{"formula": "Co", "sg": "Fm-3m", "case": "cleavage on the (111) plane, cut between atomic planes 2.00 Å apart", "xc": "DFT-PBEsol", "remark": "not checked against measurements", "ideal work of separation to form two surfaces relaxed with (1×1) periodicity [J/m^2]": 4.92, "ideal work of separation W_sep to create two unrelaxed surfaces [J/m^2]": 5.02, "ideal cleavage strength (rigid separation) [GPa]": 35.9, "separation δ at maximum traction [angstrom]": 0.55, "ideal work of separation per severed bond (no relaxation) [eV]": 0.54}
{"formula": "the gas-phase dissociative electron attachment e⁻ + SiHFI → SiFI + H⁻", "xc": "CCSD(T)//ωB97X-D3(BJ)", "remark": "not checked against measurements", "thermodynamic threshold (T = 0 K) [eV]": 1.22}
{"formula": "AlTiN2", "sg": "I4_1/amd", "case": "O at a vacancy trap on the N sublattice, O next to 3 Al and 3 Ti, including the vacancy's formation, O taken from O2 gas, removed N referred to the pure element", "xc": "PBEsol on rescaled r2SCAN geometries", "remark": "not checked against measurements", "solution energy without ZPE correction [eV]": -1.69, "solution energy including r2SCAN zero-point energy [eV]": -1.66}
{"formula": "monoclinic HfO2", "sg": "P2_1/c", "case": "Hf self-interstitial (Hf_i), net magnetization 0 μB (q = +2), 1 μB (q = +1)", "xc": "hybrid DFT (HSE06)", "(2+/+) charge transition level above the VBM [eV]": 4.29, "(2+/+) charge transition level below the CBM [eV]": 1.43}
{"formula": "amorphous In-Ga-Zn oxide (In:Ga:Zn = 1:2:1)", "case": "O atom (bonded to 3 Ga; 2.45 Å from the defect) at interstitial H (charge +1; as a hydroxyl; nearest metals Ga at 2.5 Å, In at 2.7 Å, Zn at 2.7 Å, In at 2.9 Å and Ga at 2.9 Å)", "xc": "LAK on r2SCAN geometries", "remark": "such values missed their lab check; a learned potential made the glass", "¹⁷O C_Q [MHz]": 4.80}
{"formula": "amorphous In-Ga-O with In:Ga = 1:2", "case": "O atom (bonded to 2 In and 1 Ga; 3.99 Å from the defect) at an O vacancy holding one H (charge -1; as H on metal; the missing O was bonded to 4 Ga; nearest metals Ga at 1.7 Å, Ga at 2.0 Å, Ga at 2.2 Å, Ga at 2.2 Å and Ga at 3.3 Å)", "xc": "LAK on r2SCAN geometries", "remark": "such values missed their lab check; a learned potential made the glass; it may ionize in a larger cell; metals trap two of the electrons, and in HSE06 such forms are almost never as stable as charge +1", "¹⁷O C_Q [MHz]": 5.86}
{"formula": "PdHf2", "sg": "I4/mmm", "case": "at the r2SCAN equilibrium geometry", "xc": "PBEsol + Boltzmann transport with a constant mean free path", "remark": "the same calculation in r2SCAN missed its lab check", "low-field ordinary Hall constant at 295 K for a field applied along the a direction (positive if hole-like) [×10⁻¹⁰ m³/C]": 2.31, "normal Hall coefficient at 295 K in a weak magnetic field parallel to c (negative for n-type conduction) [×10⁻¹⁰ m³/C]": -0.722, "ordinary Hall effect (OHE) coefficient averaged over orientations at 295 K (weak field, negative for electrons) [×10⁻¹⁰ m³/C]": 1.30}
{"formula": "gas-phase dissociative ionization e⁻ + TiCl2(NEtMe) → TiCl2 + NEtMe⁺ (rearranged) + 2 e⁻", "xc": "B2GP-PLYP-D3(BJ)//ωB97X-D3(BJ)", "remark": "not checked against measurements", "thermodynamic threshold (T = 0 K) [eV]": 8.68}
{"formula": "rutile TiO2", "case": "(100) film strained 25% of the way to the lattice of RuO2, space group Pnn2, the ideal rutile cell's axes, single domain at 0 K and fixed strain", "xc": "DFT-PBEsol", "remark": "the same calculation in r2SCAN+rVV10 missed its lab check; functionals disagree on whether it's polar; the cell is polar, so this may be a frozen ferroelectric's response; undoped rutile TiO2 comes out much too soft", "ΔD/(ε0 ΔE) normal to the film between E = ±1 MV/cm": 314, "P(1 MV/cm) − P(0) along the film normal [μC/cm2]": 27.70, "energy stored per unit volume at a through-thickness field of 1 MV/cm [J/cm³]": 10.91}
{"formula": "Ru(0001) with a quarter monolayer of atomic oxygen adsorbed at hcp hollows in a (2×2) arrangement", "case": "C atom (bonded to 3 H and C; one of 2 alike) of intact adsorbed iPrOH, adsorbate coverage of 0.99 per nm²", "xc": "r2SCAN ΔSCF on r2SCAN+rVV10 geometries", "remark": "not checked against measurements", "initial-state part of the C 1s shift (relative to C bonded to 3 H and C in gaseous iPrOH, after adding the adsorbate-free surface's work function) [eV]": 1.22}
{"formula": "aqueous cleavage of the Si-O bond of SiF3-OB(OH)3⁻ (a cluster model of borosilicate glass) by HF with H3O⁺", "case": "with 3 extra water molecules treated explicitly, 1 mol L⁻¹ preassembled etchant, via an associative pathway", "xc": "PBE0-D3(BJ)/SMD//B3LYP-D4", "remark": "this method missed its lab check; the change with temperature is unreliable", "base-10 logarithm of the per-bond Eyring rate in s⁻¹ at 80 °C and a pre-associated etchant concentration of 1 mol L⁻¹": 8.0}
{"formula": "Si", "case": "Au-C pair (Au_Si–C_i), charge 0, spin 3/2, about Cs symmetry, nucleus: C with 3 Si at 1.81 to 1.83 Å, part of the defect and with the most spin", "xc": "DD-PBE0 on HSE06 geometries", "remark": "a state with opposed spins is lower; the ground state is unsure", "isotropic HFCC for ¹³C [MHz]": 14.4, "¹³C anisotropic hyperfine parameter b (A∥ = a + 2b) [MHz]": 14.7, "net spin within the atom's Voronoi cell [electrons]": 0.527}